Calculated properties

At the DFT (PBEsol) level, CuNiPt6 (space group I4/mmm) shows a calculated band gap of 0.00 eV.